Computed values

compound; symmetry; system; theory; remark; result; experimental value
Sc3RhCu2; -; thin film exposing the (10-10) face, about 8 Å thick ({211} on the underlying cubic axes), with Ni for the outermost Cu; HSE06; -; theoretical energy gap 0.00 eV; -
orthorhombic VW5Mo6 (001) surface; Immm; 19.9 Å film; BLYP; -; E_vac − E_F 3.85 eV; -
Pd2Ga2Al; -; (10-10) film, about 11 Å thick (on the ordered crystal's own axes); PBEsol; -; density of states N(E) averaged over approximately E_F ± 0.2 eV 0.395 states/eV per atom; -
Sr2AgZn; P4/mmm; (110) surface, 5.4 Å film; r2SCAN; -; "mean nearest-neighbour distance 3.152 angstrom; slab thickness d between the centres of the outermost atoms 2.976 angstrom; shortest nearest-neighbor distance 3.147 angstrom"; -
trigonal SrTa2O6 (11-20) surface; P-31m; 7.9 Å film; r²SCAN+D3(BJ)-ATM; -; E_surf 1.19 J/m²; -
tetragonal Ca3Pt4Ga4; I-42m; neutral vacant Ca site (site 2 of 2), 33-atom cell; HSE06; -; density of states N(E) averaged over approximately E_F ± 0.4 eV 0.326 states/eV per atom; -
tetragonal PdAuIn4; P4/mmm; neutral Au on the Pd site, 24-atom cell; r²SCAN+D3(BJ)-ATM; -; density of states N(E) averaged over approximately E_F ± 0.4 eV 0.332 states/eV per atom; -
orthorhombic BiNbO4; Cmc21; -; PBEsol; -; theoretical energy gap 2.31 eV; BiNbO4 (phase not stated): band gap 2.6 eV
rhombohedral YPt4GaAl2; R-3m; Si-on-Ga substitution, 1 in 4; HSE06; -; density of states N(E) averaged over approximately E_F ± 0.4 eV 0.194 states/eV per atom; -
Sc4Pt2AgZn; R-3m; (11-20) surface, 11.6 Å film; HISS; -; theoretical energy gap 0.00 eV; -
BeTlBr3; C2/m; (001) surface, 10.8 Å film; HISS+SOC; doubtful: it includes the strain energy of another functional's geometry; E_surf 0.02 J/m²; -
CaTl2Br4; C2/m; -; GAM; -; theoretical energy gap 3.09 eV; -
hexagonal BaSi4O9; P-6c2; Nb-on-Si substitution (6-fold site), 1 in 8; r2SCAN; -; "net spin magnetisation per cell 1 Bohr magnetons; maximum spin magnetic moment on a single atom 0.590 Bohr magnetons"; -
tetragonal Sc4AsTe3; I4/mmm; P-on-Te substitution (site 1 of 2), 1 in 12; r2SCAN; -; density of states N(E) averaged over approximately E_F ± 0.4 eV 0.565 states/eV per atom; -
Y6AlSb2; P-62m; (10-10) surface, 21.2 Å film; PET-OMAD-S (machine-learned potential); -; E_surf 0.85 J/m²; -
monoclinic Ba2Ca3Ag2; C2/m; -; MS0; -; density of states N(E) averaged over approximately E_F ± 0.2 eV 0.852 states/eV per atom; -
Cu3AgTiTe4; I222; -; PBEsol; -; "absorption edge at α = 10 μm⁻¹ 1.311 eV; reflectance at 589 nm 46.25 %; refractive index at a wavelength of 589 nm 3.468; extinction coefficient k at 589 nm 2.418; refractive index at a wavelength of 193 nm 1.787; extinction coefficient k at 193 nm 1.952"; -
rhombohedral LaY4Al2 (10-11) surface; R-3m; 4.5 Å film; PET-OMat-S (machine-learned potential); -; E_surf 1.17 J/m²; -
orthorhombic Ba2Ag4Ga3Al; C222; In-on-Ag substitution (site 1 of 3), 1 in 12; r2SCAN; -; density of states N(E) averaged over approximately E_F ± 0.4 eV 0.515 states/eV per atom; -
tetragonal PtAg3Zn4 (110) surface; P4/mmm; 6.1 Å film; PET-OMat-S (machine-learned potential); -; E_surf 0.95 J/m²; -
tetragonal Ba2NdCu2NbO8; P4/mmm; -; r2SCAN; -; "density of states N(E) averaged over approximately E_F ± 0.4 eV 0.370 states/eV per atom; spin polarisation in the vicinity of the Fermi level 66.89 %; maximum spin magnetic moment on a single atom 2.649 Bohr magnetons"; Ba2NdCu2NbO8 (phase not stated): ordered moment 0.74 μB (powder, for Nd, along c, saturation moment, neutron diffraction)
orthorhombic AuCu6Ga; Amm2; -; PET-MAD-S 1.6 (machine-learned potential); -; V/N 12.7 Å3/atom; -
tetragonal UPS; P4/nmm; N-on-S substitution, 1 in 8; MS-B86bl; -; "density of states N(E) averaged over approximately E_F ± 0.4 eV 1.425 states/eV per atom; spin polarisation in the vicinity of the Fermi level 69.14 %; net spin magnetisation per cell 16.13 Bohr magnetons; maximum spin magnetic moment on a single atom 2.012 Bohr magnetons"; -
triclinic Ga3BAs4; P1; Hg-on-B substitution, 1 in 4; r²SCAN+D4; doubtful: it includes the strain energy of another functional's geometry; ΔE_sub 0.01 eV; -
orthorhombic Ga6P2As3Sb; Pmm2; neutral vacant P site, 24-atom cell, from the pure elements; PBEsol; -; ΔE_f 2.91 eV; -
InGeGaTe3; P3m1; (11-20) surface, 6.3 Å film; r2SCAN; doubtful: it includes the strain energy of another functional's geometry; E_surf 0.29 J/m²; -
AuAsTe; C2/m; (001) surface, 19.7 Å film; PBEsol; -; density of states N(E) averaged over approximately E_F ± 0.2 eV 0.271 states/eV per atom; -
tetragonal PdCuZnAl; P4mm; -; r2SCAN; -; heat of formation -0.47 eV per atom; -
Se5S3; P1; -; rev-vdW-DF2; -; average distance between S and its 2 nearest neighbours 2.267 angstrom; -
rhombohedral MgYAu4Al2; R-3m; neutral vacant Al site, 32-atom cell; SCAN+rVV10; -; density of states N(E) averaged over approximately E_F ± 0.4 eV 0.353 states/eV per atom; -
tetragonal Ca3Ag2Zn (101) surface; P4/mmm; 10.3 Å film; LDA; -; E_vac − E_F 2.54 eV; -
hexagonal TiVC2 (11-20) surface; P63/mmc; 4.5 Å film; r2SCAN; doubtful: the cells may be in different spin or electronic states, so their differences needn't come from the stated change; E_vac − E_F 3.86 eV; -